Computed values

Compound  Symmetry  Method  Spin splitting ΔE<sub>VB</sub> [meV]  Spin-splitting coefficient α<sub>VB</sub> [eV Å]  Conduction-band spin splitting Δ<sub>c</sub> [meV]  Spin-splitting coefficient α<sub>CB</sub> [eV Å]
Li<sub>4</sub>Sn<sub>3</sub>O<sub>8</sub>  R-3m  r²SCAN + spin-orbit coupling  0.00  0.00  0.00  0.00